Computed values

PBE gives a (001) slab of CoPtNi intermetallic [P2/m] (19.2 Å thin film) a mean density of states in a window of roughly ±0.2 eV centred on EF of 1.230 states/eV per atom, an electron spin polarization in an energy window around EF of -64.96 % and a largest local magnetic moment (spin contribution) of 1.918 μ_B.